* AgAlTe2 (P-4m2): DFT-PBEsol (remark: without LO-TO splitting) maximum zone-center phonon frequency (no LO-TO splitting) 336 cm^-1
* B2 AuMg (Pm-3m), +1.5% biaxial strain in the (001) plane: DFT (r2SCAN) (remark: without LO-TO splitting) maximum zone-center phonon frequency (no LO-TO splitting) 197 cm^-1
* CaSnSSe (Pmm2): DFT-PBEsol (remark: without LO-TO splitting) maximum zone-center phonon frequency (no LO-TO splitting) 202 cm^-1
* AuIn2SbTe2 (I-4m2), on the lattice of AgIn2SbTe2: DFT (r2SCAN) (remark: without LO-TO splitting) maximum zone-center phonon frequency (no LO-TO splitting) 171 cm^-1
* Zn2BiSbO6 (R-3): PBEsol+U+D3(BJ) (remark: without LO-TO splitting) maximum zone-center phonon frequency (no LO-TO splitting) 648 cm^-1
* Ga3AlN2Sb2 (P3m1): SevenNet-0 (machine-learned potential) (remark: without LO-TO splitting) maximum zone-center phonon frequency (no LO-TO splitting) 573 cm^-1
* ordered Al0.4In0.2Ga0.4As (Cm), -2.4% biaxial strain in the (010) plane: DFT (r2SCAN) (remark: without LO-TO splitting) maximum zone-center phonon frequency (no LO-TO splitting) 378 cm^-1
* Fe5Ga (C2/m), +1.6% uniaxial strain along [010]: DFT (r2SCAN) (remark: without LO-TO splitting) maximum zone-center phonon frequency (no LO-TO splitting) 317 cm^-1